Computed values

Calculations on La₃CoGe₃ in C2/m, monoclinic with PBEsol yield a net spin moment of 0.00 μ_B/atom. Calculations on a (012)-oriented surface of MgNiIn in Fddd, orthorhombic (spin-paired calculation) with r2SCAN yield a WF of 3.89 eV. Calculations on Ag₂HgGeSe₄ in I4̄2m, tetragonal with the study of doping limits (r²SCAN, against HSE06's band edges) yield an n-type doping limit (E_CBM − E_F) of -0.30 eV and a p-type pinning energy relative to the VBM of 0.22 eV. With PBEsol, we obtain for Sc6Co5 in I4/mmm a formation energy of -0.33 eV/atom. Calculations on a (301)-oriented surface of YPd₈ in I4/mmm, tetragonal with r2SCAN (remark: on (301), S next to Pd and Y, H to Pd) yield a r2SCAN energy of H₂S fragments coadsorbed on neighboring sites of -1.86 eV. With r²SCANh, we obtain for Cd₇SnSi₈As₄P₁₂ in P1, triclinic a formation energy of -0.21 eV/atom. With the study of a defect in HSE06 (with r²SCAN+rVV10's lattice and size correction), we obtain for substitutional Mo on the In site (Mo_{In}) in CdInPS in R3m, rhombohedral a HSE06 donor charge transition level below the conduction band minimum of 0.19 eV and a depth of the deepest CTL from the closest band edge (HSE06 hybrid functional) of 0.19 eV. With r2SCAN, we obtain for Fe7Ga3 in C2/m a ρ_calc of 8.07 g/cm³, an energy above the convex hull of competing phases of 66 meV per atom, a crystal binding energy relative to isolated atoms of 4.18 eV/atom and a DOS(E_F) of 0.53 per eV per atom. With r2SCAN, we obtain for MgZn2-type DyRe₂ (remark: 4f moments left out) a net spin moment of 0.00 μ_B/atom. Calculations on KCu₃Se₂ in C2/m, monoclinic with r2SCAN yield a formation energy of -0.52 eV/atom. Calculations on an Al interstitial defect (Alᵢ) in cubic CdS in F4̄3m, cubic with the study of a defect (r²SCAN, against HSE06's band edges) yield a defect formation energy for a midgap Fermi level, minimized over the allowed atomic chemical potentials of 0.55 eV and an interstitial formation energy at mid-gap (elemental reference) of -0.29 eV. With r2SCAN, we obtain for Cd₃BeTe₄ in I4̄2m, tetragonal a formation energy of -0.53 eV/atom. With r2SCAN, we obtain for PbTiS₂ in R3̄m, rhombohedral (remark: the magnetic order is undecided) a net spin moment of 0.14 μ_B/atom. With r2SCAN, we obtain for a (0001)-oriented surface of Hf₃V₂Ge₃ in P6₃/mcm, hexagonal an adsorption energy of intact NH₃ (r²SCAN) of -1.03 eV. Calculations on eta-Hf₃N₂ with r2SCAN yield a mean atomic volume of 13.9 Å^3/atom. Calculations on a (112̄)-oriented surface of KPrMo₂O₈ in C2/c, monoclinic with r2SCAN (remark: perhaps lowered by a distortion) yield a γ_surf of 0.51 J m-2. Calculations on ordered Hf₀.₅Ti₀.₅O₂ in Cmmm, orthorhombic with HSE06 yield a net spin moment of 0.00 μ_B/atom. Calculations on substitutional Sn on the Te site (Sn_{Te}) in ordered Cd₀.₇₅Zn₀.₂₅Te in I4̄2m, tetragonal with r²SCAN+rVV10, against HSE06's band edges yield a donor transition level below the conduction band minimum of 1.05 eV, an acceptor energy level E_A measured from the top of the valence band of 0.80 eV and a deepest defect energy level (above the VBM or below the CBM, whichever is closer) of 0.80 eV. Calculations on Ta₂NbRe in Fm3̄m, cubic with r2SCAN yield a G of 74 GPa and a Young modulus of 202 GPa. Calculations on Sr₇CaMn₄Ge₈O₄S₂₄ in Cm, monoclinic with r2SCAN yield a ρ_calc of 3.38 g/cm³, an energy above the convex hull of competing phases of 1 meV per atom and a crystal binding energy relative to isolated atoms of 4.39 eV/atom. With HSE06, we obtain for HfGeTe3 in Pnma a calculated band gap E_g of 0.54 eV. With r²SCAN+rVV10, we obtain for Sm₂Ga₃Ge in Pmm2, orthorhombic an equilibrium crystal shape (ECS) elongation of 1, an ECS flatness of 1.036, a weighted surface energy γ̄ (Wulff shape) of 1.23 J m-2, a 5 nm particle formation energy of -0.628 eV/atom and a Wulff shape sphericity Ψ of 0.92. With r2SCAN, we obtain for Zr₅Pb₃Te in P6₃/mcm, hexagonal a G of 57 GPa and a Young modulus of 143 GPa. With r2SCAN, we obtain for Ti3ON in C2/m a bulk modulus B of 207 GPa.